First-principles data

4H-carborundum, Ru-on-Si substitution, 4H polytype, charge +1, spin 1/2, on the hexagonal site of Si, about C1 symmetry, nucleus: Si with 4 C at 1.88 to 1.91 Å, 3.1 Å from the atom with the most spin
functional: r2SCAN on HSE06 geometries
remark: sensitive to the k-mesh; the isotropic part lacks core polarization
isotropic ²⁹Si hyperfine coupling a: -30.5 MHz
axial ²⁹Si hyperfine coupling b (A∥ = a + 2b): -4.23 MHz